Computed values

[HSE06] Hf2MnRh, (110)-cut slab, approx. thickness 9 Å, Ir instead of the outermost Mn: calculated band-gap energy = 0.00 eV
[r2SCAN] tetragonal BaRh2Zn2 (I4/mmm): calculated band-gap energy = 0.00 eV
[rVV10] monoclinic InSbTe2 (P2_1/m): calculated band-gap energy = 0.00 eV
[HSE12s] tetragonal YNi4Sn6 (I-42m), (001) face, 13.9 Å thick layer: calculated band-gap energy = 0.00 eV
[HSE06] monoclinic Pb3Se2Te (C2/m): calculated band-gap energy = 0.81 eV
[HSE06] hexagonal Sr5Ca (P-62m): calculated band-gap energy = 0.00 eV
[OFR2] CrB, (100)-cut slab, thickness ≈ 9 Å: calculated band-gap energy = 0.00 eV
[HSE06] MoNi2Si2 (P4/mbm), (100) surface, 6.7 Å film: calculated band-gap energy = 0.00 eV
[TASK] InTaOBr4 (C2), sheet, 2 layers: calculated band-gap energy = 1.65 eV
[HSE06+D3(BJ)] orthorhombic PdF4 (Cmce), isolated sheet, 2 monolayers (remark: doubtful): calculated band-gap energy = 0.86 eV
[HSE06] Li4SrBi2 (C2/m): calculated band-gap energy = 0.95 eV
[HSE06] tetragonal Hf3Zr2CN4 (I4mm), (110) face, 6.8 Å thick layer: calculated band-gap energy = 0.00 eV
[PBEsol] tetragonal NiCu3 (I4/mmm), (100) face, 3.6 Å thick layer: calculated band-gap energy = 0.00 eV; vs experiment: bulk Cu0.75Ni0.25 (alloy, Fm-3m): band gap = 0 eV (metallic, no gap)
[rVV10] TaMo3ReS10 (Cm), sheet, 1 layer: calculated band-gap energy = 0.53 eV
[HSE06] HfAgZn, (10-10)-cut slab, approximately 13 Å thick, indexed in the ordered unit cell, with Cu on the outermost Ag sites: calculated band-gap energy = 0.00 eV
[optB88-vdW] monoclinic Sc2Pt2Ga3Al (Cm): calculated band-gap energy = 0.00 eV